{"formula": "SiO2/4H-SiC stack with (0001) and (000-1) interfaces", "case": "C atom (bonded to 1 H at 1.09 Å and 3 Si at 1.85 to 1.86 Å; bonded to the added H; 3.9 Å into the 4H-SiC from the interface at the Si face (0001) of 4H-SiC) at a Si vacancy with added 2 H (charge -2; 3.4 Å into the 4H-SiC from the interface at the Si face (0001) of 4H-SiC) in a stack", "xc": "hybrid DFT (HSE06)", "remark": "one small model of the interface", "intrinsic-atomic-orbital (IAO) charge of C (ground state) [e]": -1.00}